the conversion of adsorbed TiBr<sub>2</sub> and adsorbed hydrogen into adsorbed TiBr and adsorbed HBr on N/Ti-terminated TiN(100) was studied in harmonic transition-state theory on r2SCAN+rVV10//rev-vdW-DF2 (remark: the same calculation in rev-vdW-DF2 missed its lab check on barriers; freeing the products takes more than this barrier; probably too high; only an estimate, as no saddle converged; a reactant or product has no intact minimum), where its log10 of the forward rate constant in s⁻¹ at 200 °C, per site at unit coverages equals -17.1, its log10 of the forward rate constant in s⁻¹ at 300 °C, per site at unit coverages equals -11.6 and its log10 of the forward rate constant in s⁻¹ at 400 °C, per site at unit coverages equals -7.7.
Within r2SCAN on r2SCAN+rVV10 geometries, intact adsorbed aniline on (0001) face of ruthenium with 25% of its hcp hollows filled by oxygen in a 2×2 superstructure (adsorbed at an areal density of 0.99/nm²) is found to have a work function Φ of the adsorbate/substrate system of 4.34 eV.